Within r²SCAN, CaZn2P2 [P-3m1, trigonal] is found to have a magnetic moment per atom of 0.00 Bohr magnetons per atom.
Within r²SCAN, Ca2MgTe2I2 [R-3m, rhombohedral] (temperature: 300, carriers: holes, doping: 19) is found to have a Fröhlich scattering fraction for holes in the impurity-free crystal at 300 K of 93 %, a DP constant for holes of 1.7 eV and an AMSET input high-frequency relative permittivity of 4.9.
Rb2TlAgF6 [Fm-3m, cubic] was studied in HSE, where its formation enthalpy equals -2.15 eV atom⁻¹.
Within r²SCAN, BaBeSiO4 [R3, rhombohedral] is found to have a formation enthalpy of -3.18 eV atom⁻¹.